Computed values

- cubic V$_4$SiTe$_4$S$_4$ in F$\bar{4}$3m, No. 216: r2SCAN and PBEsol+U electronic permittivity 14.2, ionic permittivity 0.67, refractive index 3.76, birefringence 0.000, reflectance below the gap 0.337, electronic polarisability 59.5 Å³ per formula unit
- La6MnBi2 in P-62m: r2SCAN+rVV10 states at Fermi level with spin-orbit coupling 0.66 per eV per atom
- tetragonal Au$_2$Cu$_2$Ti$_3$ in I4/mmm, No. 139: r2SCAN electrons outside the atoms per formula unit 0.10
- MgBe2Te3 in Cc: r2SCAN and r2SCAN+rVV10 (remark: signs depend on the cell's orientation) Pockels coefficient (r23) -0.31 pm/V, Pockels coefficient (r62) 0.29 pm/V, Pockels coefficient (r21) 0.27 pm/V, Pockels coefficient (r13) -0.25 pm/V, Pockels coefficient (r11) -0.25 pm/V, Pockels coefficient (r51) -0.22 pm/V
- orthorhombic NiCoNb in Cmcm, No. 63: r2SCAN + SOC orbital moments (spins along [1 −0.06 0], Co) 0.061 μB, orbital moments (spins along [1 −0.06 0], Ni) 0.009 μB
- rhombohedral NiBa$_3$O$_4$ in R$\bar{3}$, No. 148: r2SCAN+U bulk over shear modulus 2.24, longitudinal sound speed 4.53 km/s, transverse sound speed 2.40 km/s, mean sound speed 2.68 km/s, Debye temperature 301 K, minimum lattice thermal conductivity 0.74 W/(m K)
- MnCo3 in I4/mmm: r2SCAN + SOC orbital moments (spins along c, Mn) 0.013 μB, orbital moments (spins along a, Mn) 0.016 μB
- hexagonal UCsS$_2$ in P6$_3$/mmc, No. 194: r2SCAN+rVV10 site moments (U) 2.54 μB